We ran r²SCAN+U on TiLa3O6 in Cmc2_1, No. 36 and found that its calculated energy gap is 0.96 eV.
When TaSnO4 in C2, No. 5 is calculated with r²SCAN+rVV10, the calculated energy gap is 0.90 eV.
When NaTaWO6 in Pnma is calculated with r²SCANh, the calculated energy gap is 4.42 eV.
When SrZr(BO3)2 in R-3c is calculated with DD-r²SCANH with spin-orbit coupling, the calculated energy gap is 8.37 eV.
When Os3PaB in Pm-3m, No. 221 is calculated with DFT-r2SCAN, the calculated energy gap is 0.00 eV.
When Mo9Ge in P21/m is calculated with DFT-PBEsol, the calculated energy gap is 0.00 eV.
We ran r²SCAN+rVV10 on Bi3O4 in Fm-3m, No. 225 and found that its calculated energy gap is 0.00 eV.
We ran DFT-r2SCAN on Pt3C in C2/m, No. 12 and found that its calculated energy gap is 0.00 eV.
We ran DFT-HSE06 on Be3MgO4 in Pmn2_1, No. 31 and found that its calculated energy gap is 7.75 eV.
We ran DFT-HSE06 on Fe2HfO5 in Cmcm and found that its calculated energy gap is 3.78 eV.
We ran r²SCAN+rVV10 on V2TaZrSe6 in P6_3, No. 173 and found that its calculated energy gap is 0.00 eV.
We ran GW (G0W0@HSE06) on K8Pb2O9 in P1, No. 1 and found that its calculated energy gap is 4.26 eV.
When ScTh3P2O3N in P21/m is calculated with DFT-HSE06, the calculated energy gap is 1.18 eV.
We ran DFT-HSE06 on VTa2O6 in Pbcn, No. 60 and found that its calculated energy gap is 1.98 eV.
We ran DFT-HSE06 on Sr4Sb2O9 in P2_1/c, No. 14 and found that its calculated energy gap is 3.37 eV.
We ran DFT-r2SCAN on Fe4LaCa3Si4 in P4mm, No. 99 and found that its calculated energy gap is 0.00 eV.
We ran DFT-HSE06 on Mo3ZnN6 in R3m, No. 160 and found that its calculated energy gap is 1.74 eV.
When ZnSi2Bi2 in P-1, No. 2 is calculated with r²SCAN+rVV10, the calculated energy gap is 0.00 eV.
When PtNiS2 in P2/m, No. 10 is calculated with r²SCAN+rVV10, the calculated energy gap is 0.15 eV.
We ran DFT-r2SCAN on Cr2W2N3 in P-3m1 and found that its calculated energy gap is 0.00 eV.
We ran DFT-r2SCAN on Ni5Sr10O19 in Immm, No. 71 and found that its calculated energy gap is 0.00 eV.
When pyrite-type nickel disulfide is calculated with DFT-HSE06, the calculated energy gap is 2.25 eV. When it is measured, the band gap is 0.3 eV (pyrite).
We ran DFT-r2SCAN on manganese(II) orthosilicate (Mn2SiO4) in I4/mmm, No. 139 and found that its calculated energy gap is 3.27 eV.
When V3ScMn2Mg8LiO15 in Cm, No. 8 is calculated with r²SCAN+U, the calculated energy gap is 2.21 eV.